Simulation summary

[r2SCAN meta-GGA] Y3TiPd12 in Im-3m: compression modulus = 148 GPa
[r2SCAN+U] Cu2BeO3 in P-4m2 (remark: not an altermagnet): transport spin polarization for the optimal current direction = 0.00 %, maximum altermagnetic splitting ΔE_max = 0.00 eV, average altermagnetic spin splitting = 0.000 eV
[r2SCAN meta-GGA] NaSbF6 (sodium hexafluoroantimonate(V)) in Ia-3, (110) face: ionization potential (IP) = 10.46 eV
[r2SCAN meta-GGA] Zr2TiO6 in P212121: formation energy per atom = -3.56 eV per atom
[r2SCAN meta-GGA] Mo3Al4B2 in P21/m: D_calc = 5.90 g/cm^3, energy relative to the most stable decomposition products = 139 meV/atom, E_coh = 5.15 eV per atom, electronic DOS g(E_F) = 0.49 per eV per atom
[r2SCAN meta-GGA] Sr4CuO5 in Immm: total magnetic moment per atom = 0.00 μB per atom
[HSE06 hybrid DFT] La2AcMnPO3Se in P4/nmm: mean atomic volume = 20.3 Å3/atom
[r2SCAN meta-GGA] Ag2SiO5 in P1: D_calc = 4.20 g/cm^3, energy relative to the most stable decomposition products = 52 meV/atom, E_coh = 4.24 eV per atom, electronic DOS g(E_F) = 0.12 per eV per atom
[r2SCAN meta-GGA] Ga2HfO5 in P2/m: D_calc = 6.91 g/cm^3, energy relative to the most stable decomposition products = 45 meV/atom, E_coh = 5.97 eV per atom
[r2SCAN+rVV10] InTe2 in I4/m: total magnetic moment per atom = 0.00 μB per atom
[r2SCAN meta-GGA] WRu3 in Pmma: D_calc = 14.34 g/cm^3, E_coh = 6.71 eV per atom, electronic DOS g(E_F) = 0.771 per eV per atom
[r2SCAN meta-GGA] NiAl2ZrN4 in Pmn21: mean atomic volume = 11.7 Å3/atom
[r2SCAN meta-GGA] BaMnPd6 in Fm-3m: total magnetic moment per atom = 0.00 μB per atom
[r2SCAN+U fit to orders] LiFe(O2)2 in P42/n, transition: Néel: T_N^MF (total-energy mapping) = 363 K, Curie–Weiss temperature Θ_CW from exchange parameters fitted to magnetic orderings = -378 K, spin-wave bandwidth from exchange constants fitted to magnetic orderings = 38 meV, magnon velocity from energy mapping = 16.1 km s⁻¹
[BEEF-vdW] PbTiO4 in P2/c, compare: mixture: E_f (BEEF-vdW) = -1.901 eV per atom, standard deviation σ_BEEF of the formation energy E_f = 0.235 eV per atom, spread of ΔE = E − E(competing-phase mixture) = 3 meV/atom, fraction of ensemble samples in which its formation from the competing phases is energetically favourable = 0.00 %
[r2SCAN+U] CaCrO3 in Pnma: compression modulus = 195 GPa [expt.: bulk modulus 189 GPa (perovskite, 298 K, high-pressure x-ray diffraction)]
[r2SCAN+U] Ti2NbO5 in Pca21: mean atomic volume = 11.3 Å3/atom
[r2SCAN+rVV10] CoC4 in P-3m1 (remark: the magnetic order is undecided): total magnetic moment per atom = 0.32 μB per atom
[r2SCAN meta-GGA] Rh(NO2)3 in R3: D_calc = 3.45 g/cm^3, energy relative to the most stable decomposition products = 25 meV/atom, E_coh = 4.03 eV per atom
[r2SCAN meta-GGA] Sb2As in P-3m1: shear modulus μ = 24 GPa, Young modulus = 58 GPa
[r2SCAN+U] Ruddlesden–Popper Sr3V2O7 in I4/mmm (remark: the magnetic order is undecided): total magnetic moment per atom = 0.00 μB per atom
[r2SCAN meta-GGA] LaMoN3 in R-3: formation energy per atom = -0.91 eV per atom
[r2SCAN+rVV10] ZrNBr in Pmmn: formation energy per atom = -1.90 eV per atom
[r2SCAN meta-GGA] TiIn2Ge in I4/mmm: mean atomic volume = 19.4 Å3/atom
[r2SCAN meta-GGA] W3Sn2 in P-3m1: mean atomic volume = 23.0 Å3/atom
[r2SCAN+U+rVV10] Co2B6O9ClF2(NO3) in R-3: mean atomic volume = 10.2 Å3/atom
[r2SCAN+U+rVV10] RuSiO6 in P-1: largest atomic magnetic moment = 1.33 μ_B, μ_0M = 0.06 T, energy of the lowest non-ferromagnetic order relative to the ferromagnetic state = -238 meV per magnetic atom
[HSE06 hybrid DFT] BaYO(BO3) in P21/c: total magnetic moment per atom = 0.00 μB per atom
[r2SCAN meta-GGA] La2CoNi9 in Immm: shear modulus μ = 56 GPa, Young modulus = 149 GPa
[r2SCAN meta-GGA] Zn2Ga2O5 in C2221: total magnetic moment per atom = 0.00 μB per atom
[r2SCAN+rVV10] SbBS3 in P213, no spin: D_calc = 2.78 g/cm^3, E_coh = 4.05 eV per atom
[r2SCAN+U+rVV10] NiSn2O5 in P-1: largest atomic magnetic moment = 1.70 μ_B, μ_0M = 0.00 T, energy of the lowest non-ferromagnetic order relative to the ferromagnetic state = -2 meV per magnetic atom